Computed values

| crystal | system | theory | remark | result |
|---|---|---|---|---|
| bare (110) face of molybdenum | inhibitor layer of butanal (bound by butanal → C4H7O* + ½ H2), surface cell area 1.54 nm² | optB88-vdW//r2SCAN+rVV10 | r2SCAN+rVV10 missed its lab check on layers' densities and losses | saturation coverage (until sites run out or further molecules gain over 1.9 eV less than the first) 5.9 molecules per nm² |
| amorphous Al2O3 surface bearing 7.2 OH groups per nm² | inhibitor layer of (dimethylamino)dimethyl(3,3,3-trifluoropropyl)silane (bound by SiMe2(C2H4CF3)(NMe2) + H* → SiC5H10F3* + C2H7N), surface cell area 1.11 nm² | ωB97M-V//r2SCAN+rVV10 | r2SCAN+rVV10 missed its lab check on layers' densities and losses; one patch of a glass that a learned potential made; the slab has a lower form | saturation coverage (until sites run out or further molecules gain over 0.5 eV less than the first) 2.7 molecules per nm² |